We ran r²SCAN on Ca3CuGa2 (Pnma, #62) and found that its E_form is -0.37 eV per atom.